First-principles data

In2AlNAs2 (P3m1) by PET-MAD-S 1.6 (machine-learned potential) → elastic constant C44 28.62 GPa
Ba2ZrSnO6 (P4/mmm) by rigid-ion Morse (force field) → elastic constant C44 89.47 GPa, Poisson's ratio (Hill average) 0.252, longitudinal speed of sound in a polycrystal 6.691 km/s, transverse speed of sound in a polycrystal 3.851 km/s, elastic Debye temperature 523.0 K
wurtzite mercury sulfide (P6_3mc), started as wurtzite by PBEsol → elastic constant C44 13.19 GPa, energy relative to the P63mc (form 1) structure 0.83 meV/atom, Poisson's ratio (Hill average) 0.379, longitudinal speed of sound in a polycrystal 3.264 km/s, transverse speed of sound in a polycrystal 1.440 km/s, elastic Debye temperature 164.3 K; vs experiment: HgS (cinnabar, P3121): longitudinal speed of sound = 2.4 km/s, transverse speed of sound = 1.27 km/s; HgS (phase not stated): Debye temperature = 152 K (calorimetric, extrapolated to 0 K)
Al2NP (P-3m1) by rVV10 → elastic constant C44 28.52 GPa
Ga2AlNAs2 (I-4m2) by PET-OMAD-S (machine-learned potential) → elastic constant C44 54.25 GPa, Poisson's ratio (Hill average) 0.296, Vickers hardness (empirical estimate) 6.302 GPa, longitudinal speed of sound in a polycrystal 5.385 km/s, transverse speed of sound in a polycrystal 2.897 km/s, elastic Debye temperature 364.9 K
Ta2Nb3P5 (P-6m2) by PET-MAD-S 1.6 (machine-learned potential) → elastic constant C44 163.8 GPa
InGaAlAs3 (P3m1) by GFN1-xTB (tight binding) → elastic constant C44 14.96 GPa
YMn2Sb2 (P-3m1) by PET-OMat-S (machine-learned potential) → elastic constant C44 1.52 GPa, Poisson's ratio (Hill average) 0.420